Calculated properties

We ran MACE-MPA-0 (machine-learned potential) on Li4Cd2SnPd in P4/mmm and found that its ΔH_mix relative to Li2CdPd (Fm-3m) and Li2CdSn (Fm-3m) is 9.664 meV per atom.

We ran LDA on cubic Cd4Li8PdSn3 in #221 (remark: doubtful: it includes the strain energy of another functional's geometry) and found that its ΔH_mix relative to Li2CdPd (Fm-3m) and Li2CdSn (Fm-3m) is 14.36 meV per atom.